Computed values

Formula	Symmetry	Functional	Formation enthalpy [eV per atom]
ScTiGe	P4/nmm	PBE	-0.72
Rb$_{2}$Zr(BO$_{3}$)$_{2}$	R$\bar{3}$m	r2SCAN	-2.82
UZrO4	P4/mmm	r2SCAN	-3.60
Hg$_{3}$IBr$_{5}$	Cmc2$_{1}$	r2SCAN+rVV10	-0.51
Cs$_{3}$TaS$_{4}$	I$\bar{4}$3m	HSE06	-1.38
Co$_{4}$AlSi$_{3}$	R3	PBE	-0.58
KTlSe$_{2}$	I4/mcm	r2SCAN	-0.81
MgZn2-type EuMg$_{2}$	-	PBE	-0.13
Rh$_{2}$Ge	Pnma	r2SCAN	-0.47
MgGaO(PO$_{4}$)	C2/m	r2SCAN	-2.52
YNi4CuP3	Cmcm	r2SCAN	-0.74
PdTeS	Pc	r2SCAN	-0.30